DFT results

* (101) face of α-cristobalite (SiO₂) bearing 4.9 single silanols (≡Si–OH) per square nanometre, reaction O-H* + AlMe2Cl → O-AlMe2* + HCl (first ligand exchange), computational cell spanning 1.63 nm^2: rev-vdW-DF2//r²SCAN+rVV10 (remark: r2SCAN+rVV10 missed its lab check on barriers) E_act from the largest minimum-to-saddle rise 0.59 eV, ΔE_TS (vs. separated reactants) -0.70 eV, reverse barrier from an intermediate 0.49 eV, overall barrier height including desorption, max(E_j − E_i) over all states i and later states j 0.60 eV
* Si(110), with one H on each top Si atom, etch step (*Si)(*SiH)2Si(OCH3) + H2O(g) → (*Si)(*SiH)Si(OCH3)(OH) + *SiH2 (H2O breaking the Si-Si chain bond), 1.25 nm² cell: HSE06-D3(BJ)//r²SCAN+rVV10 with a ωB97M-V cluster correction (remark: r2SCAN+rVV10 missed its lab check on barriers) forward barrier from the adsorbed state 2.31 eV, ΔE_TS vs. isolated reactants 2.13 eV, reverse barrier height 1.89 eV, ΔE‡_overall (maximum of E_j − E_i with state j after state i) 2.31 eV
* amorphous Si₃N₄ surface terminated with 4.3 NH₂ and 4.3 NH per nm², etch step (*N)SiF3 + HCl(g) → *NH + SiClF3(g) (HCl breaking the last Si-N back bond; once the site has reacted with 2 HF), initial coordination shell of the reacting Si: 3 F at 1.58, 1.58 and 1.58 Å plus 1 N at 1.67 Å, scissile bond 1.67 Å, supercell area 1.16 nm²: r²SCAN+rVV10 (remark: this method missed its lab check on barriers; a higher saddle may lie on the way; a proton is already shared or passed in the adsorbed state; its edge-sharing tetrahedra may be unusually reactive; one patch of a glass that a learned potential made; one site of one small amorphous model; the surface is metastable, as it has a lower form) forward barrier from the adsorbed state 1.42 eV, maximum energy increase from any state to any later state along the reaction path, counting desorption 1.51 eV
* Ge(110) with a single hydrogen atom chemisorbed on each first-layer germanium atom, etch step (*Ge)(*GeH)2Ge(NH2) + H2O(g) → (*Ge)(*GeH)Ge(NH2)(OH) + *GeH2 (H2O breaking the Ge-Ge chain bond), lateral cell size: 1.36 nm²: r²SCAN+rVV10 (remark: this method missed its lab check on barriers) forward barrier from the adsorbed state 2.20 eV, ΔE_TS vs. isolated reactants 1.83 eV, reverse barrier height 0.89 eV